First-principles data

## Pd2Si2TiW (space group P2_1/m)
PET-OMat-S (machine-learned potential) results
Hill-averaged shear modulus G_H: 62.01 GPa
E_Hill: 167.7 GPa
isotropic Poisson ratio (VRH): 0.352
longitudinal sound velocity v_l (polycrystalline): 5.361 km/s
S-wave velocity of the polycrystalline material: 2.562 km/s
Debye temperature from elastic constants: 350.4 K

## Be3Hg2Se3Te2 (space group Cm)
MACE-MPA-0 (machine-learned potential) results
Hill-averaged shear modulus G_H: 24.86 GPa
E_Hill: 65.12 GPa
isotropic Poisson ratio (VRH): 0.310
longitudinal sound velocity v_l (polycrystalline): 3.767 km/s
S-wave velocity of the polycrystalline material: 1.978 km/s
Debye temperature from elastic constants: 228.2 K

## AlInS6Zn3 (space group R3)
PET-OMat-S (machine-learned potential) results
Hill-averaged shear modulus G_H: 25.02 GPa
E_Hill: 62.82 GPa
C11: 73.47 GPa
C12: 28.60 GPa
C13: 20.68 GPa
C33: 99.69 GPa

## Al2GeS4 (space group C2/m)
PET-MAD-S 1.6 (machine-learned potential) results
Hill-averaged shear modulus G_H: 40.99 GPa
E_Hill: 101.9 GPa
isotropic Poisson ratio (VRH): 0.242
longitudinal sound velocity v_l (polycrystalline): 6.176 km/s
S-wave velocity of the polycrystalline material: 3.600 km/s
Debye temperature from elastic constants: 444.7 K

## Nb4Mo2C3 (space group P3m1)
PET-OMat-S (machine-learned potential) results
Hill-averaged shear modulus G_H: 98.47 GPa
E_Hill: 258.0 GPa
C11: 404.2 GPa
C12: 126.6 GPa
C13: 144.9 GPa
C33: 393.5 GPa

## C3Nb4Ti (space group P6_3/mmc)
MACE-MPA-0 (machine-learned potential) results
Hill-averaged shear modulus G_H: 86.88 GPa
E_Hill: 233.6 GPa
C11: 396.3 GPa
C12: 200.3 GPa
C13: 166.4 GPa
C33: 392.0 GPa

## Fe2Al2Si (space group P-3m1)
MACE-MPA-0 (machine-learned potential) results
Hill-averaged shear modulus G_H: 68.32 GPa
E_Hill: 176.7 GPa
C11: 235.6 GPa
C12: 125.5 GPa
C13: 72.55 GPa
C33: 269.5 GPa

## C4HfOZr4 (space group I4/mmm)
SevenNet-l3i5 (machine-learned potential) results
Hill-averaged shear modulus G_H: 123.6 GPa
E_Hill: 317.9 GPa
C11: 400.8 GPa
C12: 196.9 GPa
C13: 141.6 GPa
C33: 469.0 GPa